BeGa$_{2}$O$_{4}$ [I-42d]
functional: r²SCANh
theoretical E$_{g}$: 4.6 eV

Sb$_{2}$Sn [P4/mmm], (0 0 1) face
functional: r²SCAN+rVV10
specific surface energy: 0.5 J m⁻²

B$_{4}$N$_{2}$O$_{3}$ [C2/c]
functional: r²SCAN+rVV10
modulus of rigidity (G): 66 GPa
Young's modulus E: 160 GPa

Cs$_{4}$P$_{3}$RbSn [P2$_{1}$/c]
functional: r²SCAN+rVV10
theoretical density: 4.21 g cm⁻³
crystal binding energy relative to isolated atoms: 2.51 eV atom⁻¹